HfPd4In3 [I4/mmm], (001) surface by r2SCAN meta-GGA → electron work function 3.6 eV
Sb2 Si1 Zn1 [I-42d] by r2SCAN meta-GGA → theoretical density 5.10 g/cm^3, energy relative to competing phases 45 meV per atom, E_coh per atom 2.84 eV/atom
Ga1 O3 Si1 [I4_1/a] by r2SCAN meta-GGA → average volume per atom 16 A^3/atom
Ag2 Cu1 Ge1 Se4(101) surface [I-42m] by r²SCAN+rVV10 → surface energy 0.5 J/m^2
W3MoSe8 [P-6m2], (0001) surface by r²SCAN+rVV10 → surface energy 0.2 J/m^2
Cu1 I4 Na3 [Pmn2_1] by HSE06 hybrid DFT → calculated minimum direct band gap 3.75 eV, calculated band gap in the presence of spin-orbit coupling 3.56 eV
Li1 Rh2 Sb1 [Fm-3m] by r²SCAN+rVV10 → formation energy per atom -0.6 eV/atom
Hf1 I6 Li2(02-21) surface [R-3] by r²SCAN+D4 → surface energy 0.2 J/m^2
thortveitite-type Cd2As2O7 [C2/m], (110) surface by the study of adsorption in HSE06+D4 (starting from r²SCAN's structures) → hydrogen adsorption energy E_ads at the HSE06-D4 level 0.627 eV
C6 Ti5 W1(131) surface [C2/m] by RPBE (remark: on (131), O next to Ti, H to C) → dissociative chemisorption energy of H2O with fragments on neighbouring sites at the RPBE level -0.20 eV
Li2 Sn1 Te4 Zn1 [I-42m] by r2SCAN meta-GGA → magnetic moment per atom 0.0 μB/atom
MgPt2 [Fd-3m], neutral Pt vacancy, Pt-rich by r2SCAN meta-GGA → defect formation enthalpy ΔH_f 1.7 eV
Rb4ThO4 [C2/m], F on O's site by derived from HSE06, and from a hydrogen-like model (on r²SCAN's band mass), and from the study of a defect (r²SCAN, against HSE06's band edges) → formation energy of the ionized donor at the CBM 0.97 eV
F8 In2 Zn3 [C2/m] by HSE06 hybrid DFT → calculated minimum direct band gap 3.74 eV
Al2 O6 Sr3 [I4/mmm] by r²SCAN+rVV10 → elongation of the Wulff shape 1, ECS flatness 1.239, Wulff area ratio A_{hkl}/A_total for the dominant form 37 %, weighted surface energy γ̄ (Wulff shape) 1.10 J/m^2, nanoparticle formation energy (size 5 nm) -3.118 eV/atom, equilibrium crystal shape (ECS) sphericity Ψ 0.89
pre-perovskite PbTiO3 [I4/m] by a search for surface states (r²SCAN) → calculated extension of empty surface states into the gap from the conduction band edge 0.09 eV, calculated energy by which filled surface states extend into the bandgap 0.00 eV, calculated energy range of the band gap covered by surface states 0.09 eV